| Formula | Symmetry | Functional | Remark | Result |
|---|---|---|---|---|
| Zr3SiC2 | P63/mmc | r²SCAN | - | interband ε2 (0.5 eV) 20; interband ε2 (0.75 eV) 16; interband ε2 (1 eV) 19; interband ε2 (1.25 eV) 22; interband ε2 (1.5 eV) 26; interband ε2 (2 eV) 19 |
| SrMg$_2$Au$_2$Ge$_2$ | No. 166 | r²SCAN | - | reflectance (450 nm) 36 %; reflectance (550 nm) 39 %; reflectance (633 nm) 39 %; reflectance (650 nm) 38 % |
| Pd$_6$ZnAl$_5$ | No. 71 | r²SCAN | - | reflectance (450 nm) 16 %; reflectance (550 nm) 62 %; reflectance (633 nm) 89 %; reflectance (650 nm) 91 % |
| Na$_3$Pu$_3$SnS$_8$ | No. 166 | r²SCAN | - | electrons per atom (filled shells, S 3p) 4.7; band centre from the Fermi level (filled shells, S 3p) -2.98 eV |
| MnMoTeO$_6$ | No. 18 | r²SCAN+U+rVV10 | - | electron mass within layers 1.1 m_e; electron density of states mass 2.2 m_e; effective density of conduction states at 300 K 8e+19 per cm³; distance to the next conduction band of its spin 0.02 eV; hole mass 6.5 m_e; hole mass within layers 4.8 m_e |
| AgBiGeTe$_3$ | No. 44 | r²SCAN+rVV10 | - | interband ε2 (3 eV) 11; interband ε2 (5 eV) 3.1 |
| HoRh | No. 221 | r²SCAN | - | electrons per atom (filled shells, Ho 5d) 2.0; band centre from the Fermi level (filled shells, Ho 5d) -2.70 eV; electrons per atom (filled shells, Rh 4d) 8.4; band centre from the Fermi level (filled shells, Rh 4d) -2.59 eV |
| CrCmO$_4$ | No. 98 | HSE06 | - | sizes of the largest moments within atomic spheres (Cm) 6.47 μB; sizes of the largest moments within atomic spheres (Cr) 0.83 μB |
| MgNiB$_4$ | No. 65 | r²SCAN | metallic, and in good metals electrons carry most of the heat | bulk over shear modulus 1.63; longitudinal sound speed 9.32 km/s; transverse sound speed 5.41 km/s; mean sound speed 6.01 km/s; Debye temperature 872 K; minimum lattice thermal conductivity 2.7 W/(m K) |
| antiperovskite Pr$_3$InN | - | r²SCAN+rVV10 | - | field gradient Vzz (In) 0.00 ×10²¹ V/m²; field gradient Vzz (N) 0.00 ×10²¹ V/m² |
| C$_{18}$H$_{12}$ClCu$_2$N$_4$O$_2$ | No. 40 | r²SCAN+rVV10 | - | bulk modulus 22 GPa |
| CuZn2F8 | P-1 | r²SCAN+rVV10 | - | mean Bader charge (Cu) 1.80 e; mean Bader charge (Zn) 1.54 e; mean Bader charge (F) -0.61 e |
| FeCo$_2$Pd$_6$ | No. 12 | r²SCAN | - | states at the Fermi level 0.63 per eV per atom |
| Cs$_2$Sr(TeO$_3$)$_2$ | No. 166 | r²SCAN | - | mean electron effective mass 1.90 electron masses |
| K$_4$PdO$_4$ | No. 87 | r²SCAN | - | mean Bader charge (K) 0.82 e; mean Bader charge (Pd) 1.06 e; mean Bader charge (O) -1.08 e |
| Y$_2$NiRh$_3$ | No. 166 | r²SCAN | - | reflectance (450 nm) 58 %; reflectance (550 nm) 57 %; reflectance (633 nm) 60 %; reflectance (650 nm) 61 % |
| Ag1 Cl6 Cs1 Os1 | C2, monoclinic | r²SCAN+rVV10 | - | electron mass (normal to the bc plane) 32 m_e |
| Ba2In3Ga4Al | P-4m2 | r²SCAN | - | mean Bader charge (Ba) 1.23 e; mean Bader charge (In) -0.21 e; mean Bader charge (Ga) -0.56 e; mean Bader charge (Al) 0.42 e |
| NdCoAl$_4$ | No. 51 | r²SCAN | - | nearest neighbours (Co–Al) 2.28 Å; nearest neighbours (Nd–Co) 2.97 Å |
| Ba$_4$Au$_3$Bi | No. 139 | r²SCAN | - | nearest neighbours (Ba–Au) 3.46 Å; nearest neighbours (Ba–Bi) 3.58 Å |
| GaTiSbO$_6$ | No. 102 | r²SCAN | - | nearest neighbours (Ti–O) 1.94 Å; nearest neighbours (Ga–O) 1.98 Å; nearest neighbours (Sb–O) 1.98 Å |
| HfNi$_2$Zn | No. 225 | r²SCAN | - | bulk modulus 170 GPa |
| Mn$_4$Co$_{11}$Ga$_5$ | No. 166 | r²SCAN | - | formation energy -0.2 eV per atom |
| KSrTaS$_4$ | No. 11 | r²SCAN+rVV10 | - | volume 28 Å³ per atom |
| Sc$_4$Ti$_3$O$_{12}$ | No. 1 | r²SCAN | - | distance to the next valence band 0.03 eV |
| La$_2$InRhO$_6$ | No. 14 | r²SCAN shifted to the HSE06 gap | - | onset of direct absorption at 1 per μm 3.46 eV; computed onset above band gap 0.37 eV; onset of direct absorption at 10 per μm 3.66 eV; direct absorption at 589 nm 0.00 per μm; efficiency of an ideal solar cell 0.5 μm thick by direct absorption 1.7 % |
| Co$_3$AuAl$_4$ | No. 123 | r²SCAN | - | mean Bader charge (Co) -1.72 e; mean Bader charge (Au) -2.52 e; mean Bader charge (Al) 1.92 e |
| Pt$_2$Ge$_3$ | No. 167 | r²SCAN | - | mean interband ε2 from 800 to 2500 nm 45 |
| Y4Mg3Cd | P4/mmm | r²SCAN | - | mean Bader charge (Y) 1.15 e; mean Bader charge (Mg) -0.94 e; mean Bader charge (Cd) -1.77 e |
| RbNb$_3$O$_6$(TeO$_3$)$_2$ | No. 57 | r²SCAN shifted to the HSE06 gap | - | refractive index at 589 nm (along a) 2.17; refractive index at 589 nm (along b) 2.10; refractive index at 589 nm (along c) 2.21 |
| MgPd$_3$Zn$_2$ | No. 123 | r²SCAN | - | mean Bader basin volume (Mg) 5.6 Å³; mean Bader basin volume (Pd) 19.7 Å³; mean Bader basin volume (Zn) 11.2 Å³ |
| Zr$_4$PdAu | No. 65 | r²SCAN | - | states at the Fermi level per eV per atom of its element (Zr 4d) 0.56; states at the Fermi level per eV per atom of its element (Pd 4d) 0.30; states at the Fermi level per eV per atom of its element (Au 5d) 0.093 |